* α-cristobalite SiO2(101) with 4.9 single silanols per nm², C atom (bonded to 3 C and Mg; one of 2 alike) of intact adsorbed Mg(EtCp)2, coverage 0.61 per nm²: HSE06 ΔSCF on r²SCAN+rVV10 geometries (remark: not checked against measurements) core-level C 1s binding-energy shift (relative to C bonded to 3 C and Mg in gaseous Mg(EtCp)2) -0.97 eV